{"formula": "NaRhTe2", "sg": "R-3m, No. 166", "xc": "r²SCAN", "calculated band gap [eV]": 0.48}
{"formula": "Ga4NP2As", "sg": "I-42m, No. 121", "xc": "PBEsol", "lowest optical-branch frequency at the BZ center (negative for an imaginary mode) [cm^-1]": 97.93}
{"formula": "AgCd2GaTe4", "sg": "Pmn21, No. 31", "xc": "HISS", "calculated band gap [eV]": 1.84}
{"formula": "Y3Sc2InN6", "sg": "P2/m, No. 10", "xc": "PET-MAD-S 1.6 (machine-learned potential)", "polycrystalline shear modulus in the Voigt-Reuss-Hill approximation [GPa]": 112.5, "E_Hill [GPa]": 274.7, "frequency of the highest optical mode at Γ in the computed cell [cm^-1]": 622.2, "ΔE_mix vs. P2/m Sc5InN6 and P2/m Y5InN6 [meV/atom]": 62.17, "Hill-averaged Poisson ratio": 0.221, "polycrystalline longitudinal sound velocity [km s⁻¹]": 7.386}
{"formula": "Ta2PdAu3", "sg": "P4mm, No. 99", "xc": "r2SCAN+SOC", "atomic volume [A^3/atom]": 16.8}
{"formula": "Mg3ZnSe4", "sg": "Amm2, No. 38", "case": "(010) biaxial strain, ε = -1%", "xc": "r2SCAN+D4", "mean electronic dielectric constant ε∞": 4.502, "static refractive index n(0) averaged over directions": 2.122}
{"formula": "Ruddlesden-Popper barium orthostannate", "case": "+1.6% biaxial strain parallel to (001), zero out-of-plane strain", "xc": "HSE06+BSE", "index of refraction n at a wavelength of 589 nm accounting for electron-hole attraction": 2.149}
{"formula": "InGa2As2P", "sg": "Cm", "xc": "HSE06", "atomic volume [A^3/atom]": 23.9}
{"formula": "LiTaIrIn", "sg": "F-43m, No. 216", "xc": "PET-OMat-S (machine-learned potential)", "atomic volume [A^3/atom]": 16.0}
{"formula": "CdGaSbS", "sg": "R3m, No. 160", "xc": "PET-MAD-S 1.6 (machine-learned potential)", "polycrystalline shear modulus in the Voigt-Reuss-Hill approximation [GPa]": 23.86, "E_Hill [GPa]": 61.94, "second-order elastic constant C11 [GPa]": 87.37, "second-order elastic constant C12 [GPa]": 32.74, "second-order elastic constant C13 [GPa]": 30.40, "second-order elastic constant C33 [GPa]": 98.34}
{"formula": "Pb3CdSn2S6", "sg": "Amm2, No. 38", "xc": "PBEsol", "atomic volume [A^3/atom]": 24.3}
{"formula": "Rb2TlPO4", "sg": "Imm2, No. 44", "xc": "HSE06", "calculated direct band gap [eV]": 5.202}